Compound; Space group; Theory; Result
Ag3Al4; R-3m; DFT (r2SCAN); minimum Ag–Al interatomic distance 2.73 Å
BaPbGeO4; P212121; DFT (r2SCAN); E(VB) − E(VB−1) 0.00 eV
EuNiGeSi; Cmcm; DFT (r2SCAN); magnetization M 0.00 μ_B/atom
Mg2Ni3Si2 (magnesium nickel silicide); Pmma; DFT (r2SCAN); "unscreened Drude plasma energy 3.52 eV; lowest of the three principal unscreened plasma energies 2.62 eV; lowest volume plasmon energy Ep 17.48 eV; plasmonic FOM (−Re ε/Im ε) at 633 nm 0.38; solar absorptance of an opaque sample 41 %; visible light transmittance of a 10 nm film 29 %"
CsWOBr4; C2; r2SCAN+U+rVV10; computed band gap 1.67 eV
La2Pt3AgZn4 intermetallic; P-4m2; DFT (r2SCAN); "C_abs/V of a small sphere in water (400–700 nm) 22 μm²/μm³; C_abs/V of a small sphere in water (700–1350 nm) 5.0 μm²/μm³"
CaLa2PdIn3Ge2; Amm2; DFT (r2SCAN); density of states at the Fermi level 0.37 per eV per atom
Na2UGeTe4; P2/m; hybrid DFT (HSE06); computed Eg (direct) 1.18 eV
Ag3Zn4In intermetallic; Pmma; DFT (r2SCAN); "bare plasma frequency ωpl 7.53 eV; rms electron group velocity at EF 12.5 ×10⁵ m/s; resistivity–mean free path product (ρλ) 11.3 ×10⁻¹⁶ Ω m²; smallest principal plasma frequency 7.25 eV; maximum plasma frequency 7.96 eV; resistivity × MFP along the best axis 10.7 ×10⁻¹⁶ Ω m²"
FrCuPuS3 (francium copper plutonium sulfide); Cmcm; r2SCAN+rVV10; "on-site magnetic moment m_Cu -0.11 μ_B; on-site magnetic moment m_Pu 4.10 μ_B"
Hf2Nb2Rh; I4/mmm; DFT (r2SCAN); bulk modulus 163 GPa
ScHfZr4Si4; P4/m; DFT (r2SCAN); "Fermi-level DOS including spin-orbit effects 0.61 per eV per atom; E_coh (SOC) 5.99 eV atom⁻¹"
CaLaCuTeSe2; Cmcm; r2SCAN+rVV10; cell volume per atom 27.3 Å^3/atom
Mg8Ga2Al; Immm; DFT (r2SCAN); "spectral width of the hyperbolic regime 0.00 eV; mean imaginary part of the interband dielectric function from 800 to 2500 nm 44"
La6ZnGa3 intermetallic; P21/m; DFT (r2SCAN); "La 5d PDOS per atom integrated over occupied states 2.3; centroid of the occupied La 5d PDOS (EF = 0) -1.50 eV; La 4f PDOS per atom integrated over occupied states 0.2; centroid of the occupied La 4f PDOS (EF = 0) -0.92 eV; Zn 3d PDOS per atom integrated over occupied states 9.9; centroid of the occupied Zn 3d PDOS (EF = 0) -7.11 eV"
MgTiW(PO4)3; Cc; hybrid DFT (HSE06); computed Eg (direct) 1.77 eV